We ran vdW-DF3-opt2 on Ag3 Te4 V1 (space group P4̄3m, #215) and found that its calculated maximum bandgap in the neighbourhood of the Fermi energy is 0.419 eV and its calculated ε(lowest unoccupied) − ε(highest occupied) is 0.419 eV.
We ran HSE06 on Cd3 S4 Se4 Zn5 (space group P3m1, #156) and found that its calculated maximum bandgap in the neighbourhood of the Fermi energy is 1.764 eV and its calculated ε(lowest unoccupied) − ε(highest occupied) is 1.764 eV.